First-principles data

Y2MgRuC (P4/mmm) / DFT (r2SCAN) / plasma frequency: 3.07 eV / rms band velocity at the Fermi level: 5.00 ×10⁵ m/s / bulk resistivity × electron mean free path: 27.0 ×10⁻¹⁶ Ω m² / minimum plasma energy ħω_p: 2.91 eV / largest principal value of ωp: 3.37 eV / best-axis ρλ: 24.1 ×10⁻¹⁶ Ω m²
BaFeIrO6 (P312) / r2SCAN+U / plasma frequency: 0.32 eV / rms band velocity at the Fermi level: 0.84 ×10⁵ m/s / bulk resistivity × electron mean free path: 456 ×10⁻¹⁶ Ω m² / minimum plasma energy ħω_p: 0.12 eV / largest principal value of ωp: 0.39 eV / best-axis ρλ: 329 ×10⁻¹⁶ Ω m²
Y4SnGe2 (I-42d) / DFT (r2SCAN) / plasma frequency: 0.74 eV / rms band velocity at the Fermi level: 2.71 ×10⁵ m/s / bulk resistivity × electron mean free path: 341 ×10⁻¹⁶ Ω m² / minimum plasma energy ħω_p: 0.69 eV / largest principal value of ωp: 0.83 eV / best-axis ρλ: 264 ×10⁻¹⁶ Ω m²
Sr8Mg2Ga (C2/m) / DFT (r2SCAN) / plasma frequency: 1.78 eV / rms band velocity at the Fermi level: 2.80 ×10⁵ m/s / bulk resistivity × electron mean free path: 48.0 ×10⁻¹⁶ Ω m² / minimum plasma energy ħω_p: 1.40 eV / largest principal value of ωp: 1.96 eV / best-axis ρλ: 39.6 ×10⁻¹⁶ Ω m²